With PBEsol, we obtain for As3Ga5InSb3 (P3m1, #156) ((0001) plane strained biaxially by +1.6%) (remark: without LO-TO splitting) a highest Γ-point phonon frequency of 249 1/cm.
Calculations on Pb2Sn2Se3Te (Cm) with HSE06 yield a calculated E_gap of 0.45 eV.
Calculations on Se2Te (C2, #5) with RPA@r²SCAN yield an enthalpy of formation of -0.01 eV/atom.
Calculations on AsCdSb (P3m1, #156) with PBEsol (remark: without LO-TO splitting) yield a highest Γ-point phonon frequency of 165 1/cm.
Calculations on CaPSr (P2/m, #10) with rev-vdW-DF2 yield a volume per atom of 37.7 A^3/atom.
With PBEsol, we obtain for InLi2 (Cmcm, #63) an electron-phonon interaction constant lambda of 0.403 and a conduction-electron mean free path at room temperature of 10.33 nm.
Calculations on B2CdGeO6 (R-3, #148) with HSE06 yield a calculated E_gap of 5.46 eV.
With PET-OMat-S (machine-learned potential), we obtain for As4CdGe2Mg (I-4, #82) (remark: without LO-TO splitting) a highest Γ-point phonon frequency of 278 1/cm.